First-principles data

When the chlorine-on-oxygen substitutional defect in InGaZnO4 (amorphous, low density, 5.24 g/cm³) (O site, originally CN = 3 with r(O–Ga) = 1.81, 1.86 Å and r(O–Zn) = 2.00 Å) is calculated with HISS (remark: a learned potential made the glass; not checked against measurements; one site in one model; the ion has left its site, so it's more like an interstitial near a neutral vacancy), the (+1/-1) charge transition level below the CBM is -0.28 eV.

When the reaction Rh(acac)(CO)2* + O* → Rh(CH3C(O)CHC(CH2)O)(CO)2* + OH* on Rh(211) (acac: acetylacetonate) is calculated with harmonic transition-state theory on r2SCAN+rVV10//rev-vdW-DF2 (remark: the same calculation in rev-vdW-DF2 missed its lab check on barriers; the slab's lower magnetic state isn't used), the base-10 logarithm of the per-site forward rate constant in s⁻¹ at 200 °C and unit coverages is -0.6, the base-10 logarithm of the per-site forward rate constant in s⁻¹ at 300 °C and unit coverages is 1.7, the base-10 logarithm of the per-site forward rate constant in s⁻¹ at 400 °C and unit coverages is 3.3 and the common logarithm of the rate constant of the back reaction in s⁻¹ per site, at 300 °C and unit coverages is -2.4.

We ran PBE0-D3(BJ)//ωB97X-D3(BJ) on the dissociative attachment of a free electron to SbO2 (gas phase, products SbO⁻ and O) (remark: not checked against measurements) and found that its reaction threshold energy from thermochemistry at 0 K is 1.43 eV.

We ran PBE0-D3(BJ)//ωB97X-D3(BJ) on dissociative electron capture by gaseous TeH(NCO) to give Te(NCO) + H⁻ (remark: not checked against measurements) and found that its reaction threshold energy from thermochemistry at 0 K is 1.92 eV.